Computed values

* diniobium nitride (space group P-31m), Al in solid solution, rich limits from the elemental reference phases or the onset of spontaneous vacancy formation, neglecting secondary compound phases: PBEsol on r²SCAN geometries (remark: the same calculation in r2SCAN missed its lab check) activation energy for Nb-vacancy-mediated diffusion at equilibrium under Nb-rich conditions, referenced to the most stable site 6.18 eV, Q (V_Nb mechanism, equilibrium, N-rich, from the most stable site) 4.57 eV
* niobium nitride (space group P-6m2), Si in solid solution, rich limits from the elemental reference phases or the onset of spontaneous vacancy formation, neglecting secondary compound phases: optB86b-vdW on r²SCAN geometries (remark: the same calculation in r2SCAN missed its lab check) activation energy for Nb-vacancy-mediated diffusion at equilibrium under Nb-rich conditions, referenced to the most stable site 6.82 eV, Q (V_N mechanism, equilibrium, Nb-rich, from the most stable site) 5.00 eV, Q (V_Nb mechanism, equilibrium, N-rich, from the most stable site) 3.13 eV, activation energy for N-vacancy-mediated diffusion at equilibrium under N-rich conditions, referenced to the most stable site 11.98 eV